Computed values

tetragonal MgPd5Al4 (P4/mmm), (101) face, 8.9-Å-thick slab | hybrid DFT (HSE06) | calculated band gap 0.0 eV
tetragonal NaAlSe2 (I-42d), (110) face, 4.7-Å-thick slab | revTPSS | calculated band gap 3.0 eV
rhombohedral La2CoAlO6 (R-3), (11-20) face, 5.4-Å-thick slab | HISS | calculated band gap 3.6 eV
tetragonal Hf3Al2 (P4_2/mnm), (100) face, 11.2-Å-thick slab | hybrid DFT (HSE06) | calculated band gap 0.0 eV
hexagonal Co4PdNi (P-6m2), (11-20) face, 5.1-Å-thick slab | hybrid DFT (HSE06) | calculated band gap 0.0 eV
tetragonal TiPd2Zn3 (P4mm), (110) face, 6.7-Å-thick slab | DFT-PBEsol | calculated band gap 0.0 eV
Zr3ZnO (Cmcm), (110) surface, 9.7 Å film | DFT-PBEsol | calculated band gap 0.0 eV
orthorhombic Hf3CoGe2 (Pnma), (100) face, 5.3-Å-thick slab | DFT (r2SCAN) | calculated band gap 0.0 eV
monoclinic ordered GeSSe0.5Te0.5 (Pm) | HSE06+D3(BJ) | calculated band gap 0.0 eV
monoclinic Mg5RhCu (C2/m) | DFT (LDA) | calculated band gap 0.0 eV
tetragonal La4PdNi (P4/mcc), (101) face, 9.5-Å-thick slab | HSE03 | calculated band gap 0.0 eV
rhombohedral Rb2K2BeAs2 (R-3m), (11-20) face, 11.4-Å-thick slab | hybrid DFT (HSE06) | calculated band gap 1.0 eV
tetragonal TiPtAu (I4mm), (110) face, 4.7-Å-thick slab | TASK | calculated band gap 0.0 eV
La3Pd3Ge, (010) film, about 9 Å thick (on the ordered crystal's own axes) | DFT (r2SCAN) | calculated band gap 0.0 eV
In5AlAs3Sb3 (Amm2) | DFT (r2SCAN) | calculated band gap 0.0 eV
rhombohedral MgAgCl3 (R-3), (11-20) face, 9.7-Å-thick slab | HISS | calculated band gap 5.1 eV